1. RhRuHf4 in P4/mmm: PET-OMat-S (machine-learned potential) elastic constant C44 63.74 GPa, Poisson's ratio (Voigt–Reuss–Hill average) 0.318, polycrystalline longitudinal sound velocity 4.142 km s⁻¹, polycrystalline transverse sound velocity 2.140 km s⁻¹, Debye temperature from elastic constants 268.8 K
2. LiAuBaGe2 in I-4m2: SevenNet-0 (machine-learned potential) elastic constant C44 20.36 GPa, Poisson's ratio (Voigt–Reuss–Hill average) 0.342, polycrystalline longitudinal sound velocity 3.091 km s⁻¹, polycrystalline transverse sound velocity 1.516 km s⁻¹, Debye temperature from elastic constants 178.9 K
3. Ta2PbO6 in P4/mmm: MACE-MPA-0 (machine-learned potential) elastic constant C44 59.73 GPa, Poisson's ratio (Voigt–Reuss–Hill average) 0.312, polycrystalline longitudinal sound velocity 5.960 km s⁻¹, polycrystalline transverse sound velocity 3.117 km s⁻¹, Debye temperature from elastic constants 427.7 K
4. Au3Mg2Ba in P4/mmm: PBEsol elastic constant C44 31.15 GPa, Poisson's ratio (Voigt–Reuss–Hill average) 0.317, polycrystalline longitudinal sound velocity 3.176 km s⁻¹, polycrystalline transverse sound velocity 1.646 km s⁻¹, Debye temperature from elastic constants 198.7 K
5. CoPt2Al5 in I4/mmm: EAM (force field) elastic constant C44 62.74 GPa, Poisson's ratio (Voigt–Reuss–Hill average) 0.343, polycrystalline longitudinal sound velocity 5.128 km s⁻¹, polycrystalline transverse sound velocity 2.507 km s⁻¹, Debye temperature from elastic constants 339.9 K
6. In6As5Sb in P3m1: PBEsol elastic constant C44 21.90 GPa, Poisson's ratio (Voigt–Reuss–Hill average) 0.300, theoretical Vickers hardness (Hv, empirical model) 3.677 GPa, polycrystalline longitudinal sound velocity 3.900 km s⁻¹, polycrystalline transverse sound velocity 2.084 km s⁻¹, Debye temperature from elastic constants 224.9 K
7. Zr3W2C5 in R-3m: PET-OMat-S (machine-learned potential) elastic constant C44 192.8 GPa, Poisson's ratio (Voigt–Reuss–Hill average) 0.243, polycrystalline longitudinal sound velocity 7.010 km s⁻¹, polycrystalline transverse sound velocity 4.086 km s⁻¹, Debye temperature from elastic constants 590.7 K
8. PdTi6Se2 in P-62m: PET-OMat-S (machine-learned potential) elastic constant C44 64.74 GPa, Poisson's ratio (Voigt–Reuss–Hill average) 0.299, polycrystalline longitudinal sound velocity 5.839 km s⁻¹, polycrystalline transverse sound velocity 3.127 km s⁻¹, Debye temperature from elastic constants 409.1 K
9. Bi2Zn2Mg in P-3m1: PET-OMAD-S (machine-learned potential) elastic constant C44 4.47 GPa, Poisson's ratio (Voigt–Reuss–Hill average) 0.415, polycrystalline longitudinal sound velocity 2.665 km s⁻¹, polycrystalline transverse sound velocity 1.016 km s⁻¹, Debye temperature from elastic constants 117.6 K
10. NpB2 in P6/mmm: r²SCAN (remark: doubtful) elastic constant C44 206.1 GPa, Poisson's ratio (Voigt–Reuss–Hill average) 0.053, polycrystalline longitudinal sound velocity 5.478 km s⁻¹, polycrystalline transverse sound velocity 3.764 km s⁻¹, Debye temperature from elastic constants 540.3 K
11. SrGeF6 in R-3m: PET-MAD-S 1.6 (machine-learned potential) elastic constant C44 27.59 GPa, Poisson's ratio (Voigt–Reuss–Hill average) 0.327, polycrystalline longitudinal sound velocity 4.690 km s⁻¹, polycrystalline transverse sound velocity 2.378 km s⁻¹, Debye temperature from elastic constants 342.8 K
12. InIr4Mg2Ge3 in P-4m2: PET-OMat-S (machine-learned potential) elastic constant C44 14.61 GPa, Poisson's ratio (Voigt–Reuss–Hill average) 0.426
13. MnRu2PdCo2 in P4mm: SevenNet-l3i5 (machine-learned potential) (remark: not the ground state) elastic constant C44 120.6 GPa, Poisson's ratio (Voigt–Reuss–Hill average) 0.230, polycrystalline longitudinal sound velocity 4.921 km s⁻¹, polycrystalline transverse sound velocity 2.914 km s⁻¹, Debye temperature from elastic constants 414.5 K
14. Al3InP3As in P3m1: GFN1-xTB (tight binding) elastic constant C44 23.40 GPa, Poisson's ratio (Voigt–Reuss–Hill average) 0.317, theoretical Vickers hardness (Hv, empirical model) 4.308 GPa, polycrystalline longitudinal sound velocity 5.653 km s⁻¹, polycrystalline transverse sound velocity 2.927 km s⁻¹, Debye temperature from elastic constants 344.7 K
15. MgCu2Zn3Si2 in P3m1: PET-OMat-S (machine-learned potential) elastic constant C44 8.17 GPa, Poisson's ratio (Voigt–Reuss–Hill average) 0.415, polycrystalline longitudinal sound velocity 3.963 km s⁻¹, polycrystalline transverse sound velocity 1.507 km s⁻¹, Debye temperature from elastic constants 203.5 K
16. Bi2BaS6 in P-31m: PBEsol elastic constant C44 11.41 GPa, Poisson's ratio (Voigt–Reuss–Hill average) 0.404, polycrystalline longitudinal sound velocity 3.045 km s⁻¹, polycrystalline transverse sound velocity 1.220 km s⁻¹, Debye temperature from elastic constants 133.6 K
17. In3CuCo4 in P4/mmm: PET-OMat-S (machine-learned potential) elastic constant C44 75.79 GPa, Poisson's ratio (Voigt–Reuss–Hill average) 0.335, polycrystalline longitudinal sound velocity 4.420 km s⁻¹, polycrystalline transverse sound velocity 2.202 km s⁻¹, Debye temperature from elastic constants 302.8 K
18. PtMnGe in P63/mmc: SevenNet-l3i5 (machine-learned potential) elastic constant C44 15.63 GPa, Poisson's ratio (Voigt–Reuss–Hill average) 0.439, polycrystalline longitudinal sound velocity 3.286 km s⁻¹, polycrystalline transverse sound velocity 1.080 km s⁻¹, Debye temperature from elastic constants 147.5 K
19. chalcopyrite CdSiAs2 in I-42d: PET-MAD-S 1.6 (machine-learned potential) elastic constant C44 45.91 GPa, Poisson's ratio (Voigt–Reuss–Hill average) 0.274, polycrystalline longitudinal sound velocity 4.660 km s⁻¹, polycrystalline transverse sound velocity 2.600 km s⁻¹, Debye temperature from elastic constants 298.9 K
20. SiSn in P63mc: PBEsol elastic constant C44 30.65 GPa, Poisson's ratio (Voigt–Reuss–Hill average) 0.244, theoretical Vickers hardness (Hv, empirical model) 5.809 GPa, polycrystalline longitudinal sound velocity 5.004 km s⁻¹, polycrystalline transverse sound velocity 2.912 km s⁻¹, Debye temperature from elastic constants 321.1 K
21. Co2YP2 in P4/nmm: PET-OMat-S (machine-learned potential) elastic constant C44 91.18 GPa, Poisson's ratio (Voigt–Reuss–Hill average) 0.300, polycrystalline longitudinal sound velocity 6.282 km s⁻¹, polycrystalline transverse sound velocity 3.356 km s⁻¹, Debye temperature from elastic constants 464.7 K
22. Zn4SSe2Te in I-42m: PET-MAD-S 1.6 (machine-learned potential) elastic constant C44 39.71 GPa, Poisson's ratio (Voigt–Reuss–Hill average) 0.288, polycrystalline longitudinal sound velocity 4.352 km s⁻¹, polycrystalline transverse sound velocity 2.374 km s⁻¹, Debye temperature from elastic constants 276.3 K
23. HgCd2S3 in P3m1: PET-OMAD-S (machine-learned potential) elastic constant C44 14.03 GPa, Poisson's ratio (Voigt–Reuss–Hill average) 0.377, polycrystalline longitudinal sound velocity 3.744 km s⁻¹, polycrystalline transverse sound velocity 1.666 km s⁻¹, Debye temperature from elastic constants 191.6 K
24. CsK2I3 in P-3m1: PET-MAD-S 1.6+D3(BJ) (machine-learned potential) elastic constant C44 11.36 GPa, Poisson's ratio (Voigt–Reuss–Hill average) 0.275, polycrystalline longitudinal sound velocity 2.425 km s⁻¹, polycrystalline transverse sound velocity 1.351 km s⁻¹, Debye temperature from elastic constants 124.2 K
25. WCu7 in I4/mmm: EAM (force field) elastic constant C44 81.94 GPa, Poisson's ratio (Voigt–Reuss–Hill average) 0.380, polycrystalline longitudinal sound velocity 3.968 km s⁻¹, polycrystalline transverse sound velocity 1.743 km s⁻¹, Debye temperature from elastic constants 248.3 K
26. Ti4ZrN5 in I4/mmm: SevenNet-0 (machine-learned potential) elastic constant C44 85.87 GPa, Poisson's ratio (Voigt–Reuss–Hill average) 0.302, polycrystalline longitudinal sound velocity 9.041 km s⁻¹, polycrystalline transverse sound velocity 4.813 km s⁻¹, Debye temperature from elastic constants 737.1 K
27. Ga2Ir2Fe2VZr in P-4m2: MACE-MPA-0 (machine-learned potential) elastic constant C44 87.41 GPa, Poisson's ratio (Voigt–Reuss–Hill average) 0.356, polycrystalline longitudinal sound velocity 4.734 km s⁻¹, polycrystalline transverse sound velocity 2.241 km s⁻¹, Debye temperature from elastic constants 309.7 K
28. Pd12Mn3Zr in P4/mmm: SevenNet-0 (machine-learned potential) elastic constant C44 59.02 GPa, Poisson's ratio (Voigt–Reuss–Hill average) 0.354, polycrystalline longitudinal sound velocity 4.150 km s⁻¹, polycrystalline transverse sound velocity 1.974 km s⁻¹, Debye temperature from elastic constants 264.4 K
29. Mo2RhAl in P4/mmm, on the lattice of Mo2RhCo: MACE-MPA-0 (machine-learned potential) elastic constant C44 191.1 GPa, Poisson's ratio (Voigt–Reuss–Hill average) 0.338, polycrystalline longitudinal sound velocity 7.038 km s⁻¹, polycrystalline transverse sound velocity 3.480 km s⁻¹, Debye temperature from elastic constants 483.8 K
30. Al5As4Sb in R-3m: PET-OMAD-S (machine-learned potential) elastic constant C44 42.01 GPa, Poisson's ratio (Voigt–Reuss–Hill average) 0.296, polycrystalline longitudinal sound velocity 4.996 km s⁻¹, polycrystalline transverse sound velocity 2.687 km s⁻¹, Debye temperature from elastic constants 334.7 K
31. Al4Cu3La2Mg in P-4m2: PBEsol elastic constant C44 49.98 GPa, Poisson's ratio (Voigt–Reuss–Hill average) 0.306, polycrystalline longitudinal sound velocity 4.965 km s⁻¹, polycrystalline transverse sound velocity 2.624 km s⁻¹, Debye temperature from elastic constants 325.1 K
32. Ag4SnTe4 in I-42m: PET-OMat-S (machine-learned potential) elastic constant C44 9.44 GPa, Poisson's ratio (Voigt–Reuss–Hill average) 0.401, polycrystalline longitudinal sound velocity 2.543 km s⁻¹, polycrystalline transverse sound velocity 1.034 km s⁻¹, Debye temperature from elastic constants 111.3 K